Computed values

HgAsP in C2, monoclinic, -2.4% [010] uniaxial strain by PBEsol => maximum distance from Hg to its first-shell neighbors 3.157 Å, mean lateral strain ε_lat 0.441 %
MgHgTe2 in Pmn2_1, orthorhombic, +0.75% [010] uniaxial strain by HSE06 => maximum distance from Hg to its first-shell neighbors 2.855 Å, mean lateral strain ε_lat -0.242 %
CdHgSeTe in Pmm2, orthorhombic, (010) in-plane biaxial strain of +3% by r2SCAN => maximum distance from Hg to its first-shell neighbors 2.842 Å, out-of-plane strain normal to (010) -2.611 %
MgHg3Se4 in Pc, -1% uniaxial strain along [001] by r2SCAN => maximum distance from Hg to its first-shell neighbors 2.690 Å, mean lateral strain ε_lat 0.365 %
MgHgS2 in Cm, monoclinic, (001) in-plane biaxial strain of -1% by HSE06 => maximum distance from Hg to its first-shell neighbors 2.564 Å, out-of-plane strain normal to (001) 1.241 %
Cd4HgO5 in C2/m, monoclinic, (001) in-plane biaxial strain of +1.2% by r2SCAN => maximum distance from Hg to its first-shell neighbors 2.480 Å, out-of-plane strain normal to (001) -1.340 %
MnHgF2 in C2/m, monoclinic, (001) in-plane biaxial strain of +2% by PBEsol => maximum distance from Hg to its first-shell neighbors 3.521 Å, out-of-plane strain normal to (001) -3.084 %
Cd3HgS4 in Amm2 by HSE06 => maximum distance from Hg to its first-shell neighbors 2.622 Å